Simulation summary

Within r²SCAN+D3(BJ)-ATM, the point defect Bi(Ta) in cubic potassium metatantalate (KTaO3) in Pm-3m, no. 221 (1 out of 8) is found to have a calculated largest Eg near the Fermi energy of 1.427 eV and a calculated energy separation between the highest filled and lowest empty states of 1.427 eV. As measured, undoped KTaO3 (perovskite, Pm-3m) has a band gap of 3.5 eV.

A (001) slab of monoclinic diniobium trioxide (Nb2O3) in C2/c, no. 15 (9.2-Å-thick slab) was studied in r²SCAN+D3(BJ)-ATM, where its mean density of states in a window of roughly ±0.2 eV centred on EF equals 0.542 states/eV per atom.

H substituting for O in ZrSiO4 in I41/amd (1 in 24) was studied in TM (remark: doubtful: it includes the strain energy of another functional's geometry), where its ΔE_sub equals 6.47 eV.

Li substituting for Pt (site 2 of 2) in D024 TiPt3 in P63/mmc (1 in 24) was studied in r2SCAN meta-GGA, where its mean density of states in a window of roughly ±0.4 eV centred on EF equals 0.493 states/eV per atom.

Within r2SCAN meta-GGA, the point defect Cl(O) (2-fold site) in orthorhombic SrV3O7 in Pmmn, no. 59 (with 7.14% chlorine) (remark: doubtful: two programs disagree under PBEsol) is found to have a M_tot per cell of 7 μB and a maximum spin magnetic moment on a single atom of 1.591 μB.

Within HSE06+D3(BJ), the point defect Ga(Sn) in monoclinic SnH2F2 in P2_1, no. 4 (1 out of 6) is found to have a calculated energy separation between the highest filled and lowest empty states of 2.093 eV and a M_tot per cell of 1 μB.

The point defect Li(Mg) in antiperovskite MgCo3C (1 out of 8) was studied in optPBE-vdW (remark: doubtful), where its M_tot per cell equals 9.071 μB.

Within r2SCAN meta-GGA, the point defect Zn(Ir) in D019 WIr3 (1 out of 18) is found to have a lattice parameter a of 5.505 Å, a cell parameter along the c axis of 4.401 Å, an average distance from the dopant site to its 12 nearest neighbors of 2.737 Å and a relative change in mean atomic volume of -0.073 %.